Calculated properties

CoIn4 [Ccce], at the lattice parameters of CoSn4 by PBEsol => density of states within about 0.4 eV of the Fermi level 0.806 states/eV per atom, highest zone-centre vibration of the computed cell 209.1 cm⁻¹
black P [Cmce] by r²SCAN+D3(BJ) => density of states within about 0.4 eV of the Fermi level 0.042 states/eV per atom
SnCd5Se5Te [P3m1] by TPSS => density of states within about 0.4 eV of the Fermi level 0.145 states/eV per atom
TaHf2AlB8 [P6/mmm], at the lattice parameters of TaNb2AlB8 by HSE06 => density of states within about 0.4 eV of the Fermi level 0.133 states/eV per atom
HfTa2Ti3N6 [P-6m2] by PBEsol => density of states within about 0.4 eV of the Fermi level 0.379 states/eV per atom
Sr2Fe2MnCoSi4 [C222] by r2SCAN (remark: doubtful: the cell isn't fully relaxed) => density of states within about 0.4 eV of the Fermi level 0.660 states/eV per atom, spin polarisation near the Fermi level -22.18 %, highest zone-centre vibration of the computed cell 347.8 cm⁻¹, largest spin moment on one atom 3.545 μB
Ag4InSn [Amm2] by BEEF-vdW => density of states within about 0.4 eV of the Fermi level 0.275 states/eV per atom, energy of mixing from Ag2In and Ag2Sn in the Cmcm structure -6.974 meV/atom
Zr6CN5 [P-31m], at the lattice parameters of Nb6CN5 by rSCAN => density of states within about 0.4 eV of the Fermi level 0.273 states/eV per atom
Ag by r2SCAN => density of states within about 0.4 eV of the Fermi level 0.256 states/eV per atom, Drude plasma energy (mean over directions) 9.344 eV, resistivity times mean free path, ρλ (mean over directions) 8.494 10⁻¹⁶ Ω m² [lab value: plasma energy = 9 eV (approximate, Drude plasma energy)]
Ba2CuO3 [Immm] by LDA => density of states within about 0.4 eV of the Fermi level 0.131 states/eV per atom
Mg3AlB8 [P6/mmm] by r2SCAN => density of states within about 0.4 eV of the Fermi level 0.167 states/eV per atom, shear modulus (Hill average) 135.9 GPa, Young's modulus (Hill average) 320.2 GPa, elastic constant C11 512.6 GPa, elastic constant C12 60.79 GPa, elastic constant C13 12.48 GPa
ZrCo2Sn [I4/mmm] by BEEF-vdW => density of states within about 0.4 eV of the Fermi level 0.360 states/eV per atom, spin polarisation near the Fermi level 34.82 %, largest spin moment on one atom 1.104 μB
Ca4Ag3AuAs4 [Imm2] by PBEsol => density of states within about 0.4 eV of the Fermi level 0.102 states/eV per atom
YSc5N6 [P-3m1] by WC => density of states within about 0.4 eV of the Fermi level 0.041 states/eV per atom
Gd6Ga2CO [Fm-3m] by LDA+U => density of states within about 0.4 eV of the Fermi level 0.393 states/eV per atom, spin polarisation near the Fermi level 1.16 %, largest spin moment on one atom 6.959 μB
ordered TaGe0.5Si1.5 [P4/nmm] by AM05 => density of states within about 0.4 eV of the Fermi level 0.283 states/eV per atom